DFT results

[DFT (r2SCAN)] interface between CuAl and AlGaSb2(110): interfacial energy σ = 1.12 J m-2
[r²SCAN+rVV10] Ag(111) in contact with TiSi(210): work of separation (WoS) = 1.95 J m-2, effective work of adhesion min(W_sep, 2γ_metal) = 1.95 J m-2, Young's contact angle = 55 deg, interlayer distance at the interface = 2.04 Å
[r²SCAN+rVV10 with HSE06 band edges] SnSe monolayer contacted by CoSi2(111) (remark: the sheet didn't stay whole; this method failed a lab check: a barrier's change between two contacts, against spectra): n-type barrier height = 1.008 eV, p-type barrier height = 0.537 eV
[HSE06 + spin-orbit coupling] interface of In0.625Ga0.375As0.625Sb0.375 with GaSb, strained to GaSb (001): electron barrier from In0.625Ga0.375As0.625Sb0.375 into GaSb = 0.640 eV, hole barrier from In0.625Ga0.375As0.625Sb0.375 into GaSb = -0.276 eV, calculated Eg(In0.625Ga0.375As0.625Sb0.375) = 0.225 eV, calculated Eg(GaSb) = 0.589 eV
[r²SCAN+rVV10] R-3m RbLaSe2(0001) on P41212 SiO2(101): work of interfacial separation = 0.72 J m-2, shortest film–substrate distance = 2.79 Å, potential step due to the interface dipole = -4.46 eV
[r²SCAN+rVV10] MgF2(100)/WSi2(001) (remark: this method missed its lab check): film k-value (static, out-of-plane) = 5.36
[r²SCAN+rVV10] CuZn(110) in contact with La-terminated La2SiO5(010): interlayer distance at the interface = 2.32 Å
[r²SCAN with hybrid band edges] a-CaZrO3 on top of GaN (remark: a learned potential made the glass; this method failed a lab check: barrier for electrons): electron barrier from GaN into CaZrO3 = 1.665 eV
[r²SCAN+rVV10] GaPO4(0001)/WS2(0001): work of interfacial separation = 0.02 J m-2, shortest film–substrate distance = 2.57 Å, potential step due to the interface dipole = 1.18 eV
[r²SCAN+rVV10 with HSE06 band edges] ThRh3(100)/As2Te3(100) (remark: this method failed a lab check: a barrier's change between two metals on one substrate): n-type barrier height = 0.25 eV, p-type barrier height = 0.42 eV
[r²SCAN with HSE06 band edges] interface between Na and InAlAs2(001) (remark: this method failed a lab check: a barrier's change between two contacts on one III–V crystal; this method failed a lab check: a barrier's change between two nitrides or other such compounds on Si or Ge): n-type barrier height = 0.66 eV, p-type barrier height = 0.70 eV
[r²SCAN+rVV10 with HSE06 band edges] ScAl3N4(010) [wurtzite (11-20)] on top of cubic CdS(110): hole barrier from ScAl3N4 into CdS = -0.42 eV, electron barrier from CdS into ScAl3N4 = 2.51 eV
[a dielectric-dependent hybrid + spin-orbit coupling] interface of AgTaO3 with La0.5Y0.5Al0.25In0.75O3, strained to GdScO3 (001): hole barrier from AgTaO3 into La0.5Y0.5Al0.25In0.75O3 = 0.549 eV, calculated Eg(AgTaO3) = 3.280 eV, calculated Eg(La0.5Y0.5Al0.25In0.75O3) = 5.321 eV
[HSE06 + spin-orbit coupling] interface of GaAs with In0.125Al0.875As0.875P0.125, strained to GaAs (001): electron barrier from GaAs into In0.125Al0.875As0.875P0.125 = 0.100 eV, hole barrier from GaAs into In0.125Al0.875As0.875P0.125 = 0.500 eV, calculated Eg(GaAs) = 1.304 eV, calculated Eg(In0.125Al0.875As0.875P0.125) = 1.904 eV
[r²SCAN+rVV10] Fm-3m Co(110) on P21/m Ir4Si5(100): work of interfacial separation = 3.47 J m-2, shortest film–substrate distance = 2.23 Å, work function of Co minus that of Ir4Si5 = -0.15 eV
[r²SCAN+rVV10] Nd2O2Se(01-11)/AlInN2(100) [wurtzite (11-20)]: work of interfacial separation = 1.64 J m-2, shortest film–substrate distance = 1.81 Å, potential step due to the interface dipole = -1.16 eV